1. potassium silver gold bromide (K<sub>4</sub>AgAuBr<sub>10</sub>) (P4mm): r2SCAN enthalpy of mixing ΔH<sub>mix</sub> from the I4mm end members K<sub>2</sub>AgBr<sub>5</sub> and K<sub>2</sub>AuBr<sub>5</sub> -0.825 meV per atom